Simulation summary

HSE06 hybrid DFT gives BiScB₂O₆ (R32) a ΔEf of -2.47 eV/atom. r2SCAN meta-GGA predicts that BeNaN (Cmce) has a mass per unit volume of 2.36 g/cc, an energy relative to competing phases of -50 meV/atom and a cohesive energy Ec of 3.97 eV/atom. r2SCAN meta-GGA predicts that InCo₁₈ (R-3) has a net magnetic moment μ of 1.71 μB/atom. DFT (PBE) gives Y2NHCl2 (Ibam) a mass per unit volume of 4.21 g/cc, an energy relative to competing phases of 43 meV/atom and a cohesive energy Ec of 4.86 eV/atom. r2SCAN meta-GGA predicts that Sc3NiCuSi (Cmc21) has a volume of 17.4 Å³/atom. r2SCAN meta-GGA predicts that NbFe6Al6 (Immm) has a mass per unit volume of 5.62 g/cc, a cohesive energy Ec of 4.58 eV/atom and a density of states at the Fermi energy of 0.589 per eV per atom. HSE06 hybrid DFT gives Th3C2S2 (R-3m) a calculated electronic band gap of 0.46 eV. r2SCAN+rVV10 predicts that GdHSe₂ (Cmc2₁) has a mass per unit volume of 4.92 g/cc, an energy relative to competing phases of 86 meV/atom and a cohesive energy Ec of 4.31 eV/atom. r2SCAN+rVV10 gives PaYSe₄ (P2/c) a ΔEf of -1.77 eV/atom. r2SCAN+U gives KAg2FeV2O8 (P-3) a calculated minimum vertical gap between the valence and conduction bands of 2.15 eV. DFT (PBE) predicts that Pd₃Rb₂Se₄ (Fmmm) has a ΔEf of -0.73 eV/atom. DFT (PBE) predicts that SnPdGd (Pnma) has a net magnetic moment μ of 0.00 μB/atom. r2SCAN+rVV10 gives SnGd₂I₂ (P-3m1) a mass per unit volume of 6.34 g/cc, an energy relative to competing phases of -24 meV/atom and a cohesive energy Ec of 4.27 eV/atom. DFT (PBE) gives BaSeO₃ (barium selenite) (P2₁/c) a volume of 19.3 Å³/atom. r2SCAN meta-GGA predicts that ZrInMnF₉ (P3m1) has a calculated minimum vertical gap between the valence and conduction bands of 2.86 eV. G0W0@r2SCAN predicts that Mg₃LuRbSe₅ (P3m1) has a smallest direct quasiparticle gap from G0W0 on top of r2SCAN of 4.00 eV and a difference between the direct and fundamental band gaps (G0W0 from r2SCAN) of 0.00 eV. HSE06 hybrid DFT predicts that K₄Rb₂S₃ (Ama2) has a calculated electronic band gap of 2.98 eV. r2SCAN+U gives RaPaUO6 (P4/nmm) (remark: the magnetic order is undecided) a maximum local moment m_max of 0.89 Bohr magnetons, a saturation magnetisation μ_0M_s of 0.07 T and an energy gain of the FM state over the most stable alternative spin configuration of 0.0 meV per magnetic atom. DFT (PBE) gives ScCeCSe (P6₃mc) a mass per unit volume of 5.98 g/cc, an energy relative to competing phases of 109 meV/atom, a cohesive energy Ec of 5.78 eV/atom and a density of states at the Fermi energy of 0.63 per eV per atom. r2SCAN+rVV10 predicts that MgAc₂Sb₄ (P-4m2) has a volume of 32.8 Å³/atom. r2SCAN meta-GGA gives AlNi₆Ta (P4/mmm) a ΔEf of -0.41 eV/atom. r2SCAN+U gives Mn₂GeO₄ (manganese(II) orthogermanate) (Fd-3m) a ΔEf of -2.00 eV/atom. r2SCAN+U gives RhFeLaO₆ (P2₁/m) a mass per unit volume of 5.65 g/cc and an energy relative to competing phases of 154 meV/atom. DFT (PBE) gives La5Sn3 (I4/mcm) (no spin) a ΔEf of -0.70 eV/atom. HSE06 hybrid DFT predicts that Ba₃K₂S₆ (Pmm2) has a calculated minimum vertical gap between the valence and conduction bands of 2.61 eV. r2SCAN meta-GGA gives RhCo₃N (Pm-3m) a maximum local moment m_max of 1.79 Bohr magnetons, a saturation magnetisation μ_0M_s of 1.44 T, a Fermi-level spin polarization magnitude of 85 % and an energy gain of the FM state over the most stable alternative spin configuration of 86 meV per magnetic atom. r2SCAN meta-GGA gives AlRhRuSc₆ (Immm) a net magnetic moment μ of 0.00 μB/atom. r2SCAN+rVV10 gives LiBaBi (P63/mmc) a modulus of rigidity (G) of 24 GPa and an E-modulus of 57 GPa. r2SCAN meta-GGA gives Rh₂BaP₄ (I4/mmm) a net magnetic moment μ of 0.00 μB/atom. Experiment gives CrF2 (distorted rutile, P21/c) an ordered moment of 4 μB (for Cr). r2SCAN+U+rVV10 gives CrF₂ (chromous fluoride) (I4₁/a) a maximum local moment m_max of 3.05 Bohr magnetons, a saturation magnetisation μ_0M_s of 0.00 T and an energy gain of the FM state over the most stable alternative spin configuration of -6 meV per magnetic atom. r2SCAN+U predicts that Fe₂TlOF₅ (Immm) has a net magnetic moment μ of 0.00 μB/atom. HSE06 hybrid DFT gives AuCuI₄ (C2/c) a ΔEf of -0.19 eV/atom.